Calculated properties

Crystal & Symmetry & Case & Method & Remark & Result \\
\hline
diamond cubic Si & Fd-3m & B on Si's site next to interstitial C, charge 0, spin 1/2, about C2v symmetry & DD-PBE0 on HSE06 geometries & - & total boron spin population 0.01 electrons; total carbon spin population 0.50 electrons; total silicon spin population 0.49 electrons \\
cubic BN & - & N$_{\mathrm{i}}$ defect, +1 charge state, S = 1, approximate D2d symmetry & PBEsol on HSE06 geometries & - & total boron spin population 0.26 electrons; total nitrogen spin population 1.74 electrons \\
quartz (SiO$_{2}$) & No. 154 & nearest-neighbor N$_{\mathrm{O}}$–B$_{\mathrm{Si}}$ pair, charge state 0, total spin 1, approximate point group C1 & PBEsol on HSE06 geometries & the ground state is unsure; HSE06, which gave the structure, may spread the hole too far & total boron spin population -0.01 electrons; total nitrogen spin population 1.59 electrons; total oxygen spin population 0.39 electrons; total silicon spin population 0.03 electrons \\